DFT results

HF-mediated Si–N bond cleavage in the Si(NH₂)₃-NHSi(OH)₃ cluster model of SiN_x in water, 3 further explicit waters, etchant at 1 mol/L, associative path by PBE0-D3(BJ)/SMD//B3LYP-D4 (remark: this method missed its lab check; the change with temperature is unreliable; probably overstates the barrier, as another protonated group would leave first; ωB97M-V's Si-N barriers are far below those from measured etch rates) -> decadic logarithm of the Eyring–Polanyi rate per bond in s⁻¹ at 80 °C with etchant at 1 mol dm⁻³ 7.7
hexagonal Nb₂CP (#194), r2SCAN structure by r²SCAN + spin-orbit coupling + Boltzmann transport with a constant relaxation time (remark: the same calculation in r2SCAN missed its lab check on Hall coefficients for a constant mean free path) -> ordinary R_H at 295 K (H ∥ a, low-field limit, negative if electron-like) -3.14 ×10⁻¹⁰ m³/C, ordinary Hall resistivity per unit field ρ_H/B at 295 K for weak B along c (negative for electron-like conduction) -1.40 ×10⁻¹⁰ m³/C, direction-averaged ordinary low-field Hall coefficient R_H at 295 K (negative for electrons) -2.56 ×10⁻¹⁰ m³/C
InAs (F-43m) with P on 6.25% of the As sites (1.1×10²¹ cm⁻³), periodic array of neutral dopants, at the undoped r2SCAN+rVV10 lattice by r²SCAN (remark: not checked against measurements) -> average linear lattice strain if the cell were allowed to relax -0.208 %, Δa/a per unit doping concentration -1.87 Å3, calculated strain-induced band-gap shift (dopant lattice strain only) 0.034 eV
adsorbate-free Ru (0001) facet, Cl atom (bonded to Nb, and to 2 Ru of the surface; one of 2 alike) of intact adsorbed NbCl5, coverage 0.99 per nm² by r²SCAN ΔSCF on r²SCAN+rVV10 geometries (remark: its lab check passed, but had no case like this) -> binding energy of the Cl 2p3/2 photoemission line (zero at the Fermi level, calibrated using one measured line) 198.83 eV